formula  symmetry  functional  remark  result
CaAg2SnS4  I-42m, No. 121  r2SCAN + SOC  -  ratio of electrical conductivity to relaxation time at 900 K without doping 0.0014 ×10¹⁸ per Ω m s
LaAg3Se3  R-3, No. 148  r2SCAN + SOC  -  a-axis electrical conductivity per relaxation time σ/τ of the undoped material at 900 K 0.0015 ×10¹⁸ per Ω m s; intrinsic σ/τ along c at 900 K 0.0018 ×10¹⁸ per Ω m s
B20 PtAl  -  r2SCAN + SOC  The undoped crystal's own electrons and holes change the coefficient by 10 μV/K or more up to 10²¹ per cm³ at 300 K, up to 10²¹ at 600 K and up to 10²¹ at 900 K, and the second set's often at heavier doping and lower temperature too. Those values hang on the overlap, and on giving electrons and holes the same relaxation time. HSE06 gives these bands no gap  ratio of electrical conductivity to relaxation time at room temperature without doping 140 ×10¹⁸ per Ω m s; ratio of electrical conductivity to relaxation time at 600 K without doping 140 ×10¹⁸ per Ω m s; ratio of electrical conductivity to relaxation time at 900 K without doping 150 ×10¹⁸ per Ω m s
Ti2Pt2InSb  I-42d  r2SCAN + SOC  The undoped crystal's own electrons and holes change the coefficient by 10 μV/K or more up to 10¹⁸ per cm³ at 600 K and up to 10¹⁹ at 900 K, and the second set's often at heavier doping and lower temperature too. Those values hang on the gap, and on giving electrons and holes the same relaxation time  a-axis electrical conductivity per relaxation time σ/τ of the undoped material at 600 K 0.0038 ×10¹⁸ per Ω m s; a-axis electrical conductivity per relaxation time σ/τ of the undoped material at 900 K 0.097 ×10¹⁸ per Ω m s; intrinsic σ/τ along c at 600 K 0.0027 ×10¹⁸ per Ω m s; intrinsic σ/τ along c at 900 K 0.070 ×10¹⁸ per Ω m s